[r2SCAN meta-GGA] ScSnTi2 [Cmcm]: C11 = 134 GPa, C12 = 55.0 GPa, C13 = 84.3 GPa, C22 = 187 GPa, C23 = 55.4 GPa, C33 = 129 GPa
[r2SCAN+rVV10] AuRhTe4 [P2/m]: C11 = 59.9 GPa, C12 = 34.4 GPa, C13 = 10.3 GPa, C22 = 143 GPa, C23 = 28.2 GPa, C33 = 65.6 GPa